DFT results

crystal & space group & system & functional & adsorption energy of CO by r2SCAN [eV] \\
\hline
yttrium platinum germanide (YPtGe) & #62 & (2 1 0)-oriented surface, slab: large & r2SCAN & -1.588 \\